crystal	system	functional	remark	result
interstitial H near the interface of SiO2 on GaN(1-100)	3.5 Å into the amorphous SiO2 from interface 2, bonded to 1 O at charge +1, bonded to 1 Si at charge -1	DFT (r2SCAN)	one site in one model; its depth differs with its charge; the same calculation in HSE06 missed its lab check	effective correlation energy U for defect charge q = 0 -3.08 eV
a-Y$_2$O$_3$/a-SiO$_2$ interface with a nearby oxygen vacancy	4.3 Å into the amorphous SiO2 from interface 1, at a site bonded to 2 Si	TASK	one site in one model; not converged with the cell's size; the same calculation in HSE06 missed its lab check	effective correlation energy U for defect charge q = +1 -1.69 eV